DFT results

Compound & Space group & System & Functional & Result \\
\hline
CsCl-type RuSi & Pm-3m & - & MS2 & density of states within about 0.2 eV of the Fermi level 0.116 states/eV per atom \\
LuZn & Pm-3m & on the lattice of ZrZn & HSE06 & density of states within about 0.2 eV of the Fermi level 0.578 states/eV per atom; mean Fermi velocity 5.565 10⁵ m/s \\
ScCu4In & F-43m & +0.8% uniaxial strain along [001] & WC & density of states within about 0.2 eV of the Fermi level 0.115 states/eV per atom \\
tetragonal CuBaSiGe2 & I4mm, no. 107 & - & HSE06 & density of states within about 0.2 eV of the Fermi level 0.155 states/eV per atom \\